DFT results

crystal & space group & system & functional & remark & result \\
\hline
Mg2Sc2Ti5O2N7 & I4/mmm & - & r2SCAN+rVV10 & - & crystal density 4.77 g/cm^3; decomposition energy ΔE_d (compound minus competing phases) 36 meV/atom; cohesive energy E_c 6.48 eV atom⁻¹; density of states at the Fermi level 0.23 per eV per atom \\
LaIr₄Sn₃Sb₉ & R3 & - & the study of doping limits (r2SCAN+rVV10, against HSE06's band edges) & - & p-type pinning energy relative to the VBM -0.29 eV; n-type doping limit below the CBM 0.47 eV \\
Ti₄WGe₃ & I4/mcm & (111)-oriented surface & r2SCAN & - & surface energy 2.10 J m-2 \\
Cu₂GaAlSe₄ & I4̄ & - & DD-r2SCANH with spin-orbit coupling & - & bandgap difference (lowest direct − fundamental, DD-r2SCANH) 0.00 eV \\
AcNi2Sb2 & P4/nmm & (103) surface, no spin & r2SCAN & - & surface energy 0.92 J m-2 \\
Be2NiMnAl2O8 & P21/c & - & r2SCAN+U & - & bulk modulus B_0 223 GPa \\
MnFeCo₂ & P4/mmm & - & r2SCAN & - & volume per atom 11.5 Å³/atom \\
B₃CN₃ & Cc & - & r2SCAN & - & bulk modulus B_0 130 GPa \\
Pb15PdZr4Ti12O48 & Cm & - & r2SCANh & - & volume per atom 13.4 Å³/atom \\
K₁₅Sc₇Ir₈O₃₀ & Cm & - & HSE06 & - & calculated direct gap E_g^dir 3.60 eV; calculated band gap in the presence of spin-orbit coupling 3.58 eV; crystal density 6.05 g/cm^3; decomposition energy ΔE_d (compound minus competing phases) 38 meV/atom \\
NaPaO₃ & R3c & - & r2SCAN+rVV10 & - & bulk modulus B_0 103 GPa \\
Ir₇As₅Te₃Se₈ & R3 & (101̄1)-oriented surface & r2SCAN+rVV10 & may be polar & surface energy 1.43 J m-2 \\
Al2Ti8N7 & R-3m & neutral Al vacancy, Al-rich & r2SCAN & - & defect formation energy 2.21 eV \\
KAuTe & P63/mmc & - & r2SCAN+rVV10 & - & shear modulus of elasticity 18 GPa; modulus of elasticity 46 GPa \\
NbOsSb & F4̄3m & - & r2SCAN & - & ΔH_f -0.39 eV atom⁻¹ \\
LiNdCl₄ & I4₁/a & (101)-oriented surface & r2SCAN+rVV10 & - & surface energy 0.37 J m-2 \\
MgFe3Ge2O8 & R-3m & - & r2SCAN+U & - & ΔH_f -1.95 eV atom⁻¹ \\
Ba₃NTe & Cmcm & (010)-oriented surface & r2SCAN & - & surface energy 0.13 J m-2 \\
Cd₆Si₂As₅I₅ & C2 & - & r2SCAN+rVV10 & - & crystal density 5.33 g/cm^3; decomposition energy ΔE_d (compound minus competing phases) 19 meV/atom; cohesive energy E_c 2.62 eV atom⁻¹ \\
H3P7O9 & P1 & (001) surface, another cut & r2SCAN & perhaps lowered by a distortion & surface energy 0.01 J m-2 \\
Zn₃WO₆ & R3̄ & - & HSE06 & - & calculated energy band gap 3.91 eV \\
Zn2Al2Te5 & P21 & - & HSEsol & - & calculated direct gap E_g^dir 2.50 eV; crystal density 5.14 g/cm^3; decomposition energy ΔE_d (compound minus competing phases) 12 meV/atom \\
YB3O6 & Ibam & interstitial H & r2SCAN, against HSE06's band edges & - & E_C − E_D 3.38 eV; acceptor transition level relative to the valence band maximum 3.55 eV; deepest defect energy level (above the VBM or below the CBM, whichever is closer) 3.38 eV; H⁺ interstitial formation energy at the top of the valence band (chemical potential from H₂ gas) -1.53 eV \\
SrRhGa₄ & Pmma & (102)-oriented surface & r2SCAN & - & surface energy 1.02 J m-2 \\
AuTiRuO₆ & P2/m & - & r2SCAN & - & volume per atom 11.0 Å³/atom \\
Cd2Sb2O7 & Fd-3m & (211) surface & r2SCAN & may be polar & surface energy 1.75 J m-2 \\
Na₂La₂Mn₂AlO₁₀ & I4mm & - & r2SCAN & - & highest magnetic moment on any atom 2.13 Bohr magnetons; J_s 0.00 T; magnitude of the spin polarization at the Fermi level 0.00 %; energy of the lowest non-ferromagnetic order relative to the ferromagnetic state -29 meV per magnetic atom \\
cubic Laves phase HfCo₂ & - & H interstitial defect (Hᵢ) & r2SCAN & - & binding energy E_b of one inserted H atom -0.28 eV; volume change on inserting one H atom 3.2 Å³; total magnetic moment of the cell with one extra H atom relative to the pristine cell 0.49 Bohr magnetons; net magnetic moment reduction caused by one added H atom -0.49 Bohr magnetons \\
Mn2FePt5 & P4/mmm & - & r2SCAN & - & shear modulus of elasticity 88 GPa; modulus of elasticity 232 GPa \\
Cs₂Hf₂CP₂ & I4/mmm & - & r2SCAN+rVV10 & - & shear modulus of elasticity 35 GPa; modulus of elasticity 82 GPa \\
Hf₂Ti₃N₄ & P3̄m1 & - & r2SCAN & - & ΔH_f -1.73 eV atom⁻¹ \\
TaGaAl2 & I-4m2 & - & r2SCAN & - & bulk modulus B_0 144 GPa \\